CHCHCH(O)CHCCC adsorbed on Ru(10-11) | r2SCAN+rVV10//rev-vdW-DF2 (remark: the same calculation in rev-vdW-DF2 missed its lab check) | formation energy (against CH4(g), H2O(g) and H2(g)): 7.58 eV